the 180° domain wall on (010) in polar orthorhombic (Pca21) Hf0.5Zr0.5O2, with the tetragonal pattern reversed and the polar layers in register, which is locally Pbca, cations ordered in planes that alternate along a / r²SCAN (remark: not checked against measurements) / areal energy density of the domain wall: -19.1 mJ/m² / energy barrier for rigid translation of the entire wall by one step, O crossing the cation plane: 214.8 mJ/m² / change in polarization across the wall, with oxygen crossing the cation plane: 137.1 μC/cm²
CH2NH adsorbed on Al/Sc-terminated Al3Sc(111) / rev-vdW-DF2 / change in zero-point vibrational energy (ZPVE) upon adsorption: 0.04 eV / net QTAIM charge on the adsorbate: -1.45 e / Δφ on adsorption at 1.16 nm² per adsorbate: -0.38 eV / harmonic ν_max of the adsorbate: 3362 cm-1
gaseous RuCpMe(CO), name: carbonyl(cyclopentadienyl)(methyl)ruthenium / binary-encounter-Bethe (BEB) theory on Hartree-Fock orbitals with an ωB97M-V threshold (remark: not checked against measurements; Hartree-Fock's electronic state may differ from DFT's) / maximum total electron ionization cross section σ_max: 21.5 Å² / electron ionization (EI) cross-section peak energy: 78 eV
α-In2Se3-type monolayer of In2S3 in its polar form, the polar form is taken with its fourfold metal below and sixfold above, in an applied vertical field D/ε0, positive upward, atoms held fixed, steps are vacuum above minus below, without the applied field's own drop / PBEsol (remark: not checked against measurements) / potential step at an applied field of 2 V/nm: 59.1 mV